Calculated properties

| crystal | case | functional | remark | result |
|---|---|---|---|---|
| β-Si3N4(0001) with 6.0 NH2 and 6.0 NH per nm² | band of the symmetric N-H stretch of weakly hydrogen-bonded NH2 bonded to Si (one mode per cell) at the reacting site after the step N-H* + RuCp2 → N-Ru(C5H5)* + CpH, 1.5 nm² cell | GGA-PBEsol | not checked against measurements; the product may have lower forms | IR intensity per cell from the dynamic dipole normal to the surface 33 km/mol |
| Ta2O5 glass | reaction Ta-O + CH3OH → Ta-OCH3 + H-O of one molecule with one Ta-O bond, initial state with the molecule next to one 1.9 Å bond chosen for a low-lying TS, where the attacked Ta has 6 O neighbors and the leaving O has 2 Ta, at 130° to that bond | r2SCAN+rVV10 | a learned potential made the glass; other bonds change too | Bader charge on the attacked Ta atom 2.96 e; AIM charge on the departing oxygen atom -1.15 e; Bader charge q of the O from the incoming molecule -1.22 e; q_Bader(transferred H) 0.65 e |